First-principles data

We ran DFT-r2SCAN on the Al–C complex (Al_Zr–C_O) in m-ZrO2 (charge +2, at a 3-fold site of O, C1 symmetry, local vibrational mode: the 2nd highest of 2, mainly a stretch of O-C) (remark: its lab check passed, but had no case like this) and found that its harmonic wavenumber is 1010 cm-1, its harmonic wavenumber (¹³C in place of ¹²C at the defect's C) is 985 cm-1 and its harmonic wavenumber (¹⁸O in place of ¹⁶O at an O 1.39 Å from the defect's C) is 995 cm-1.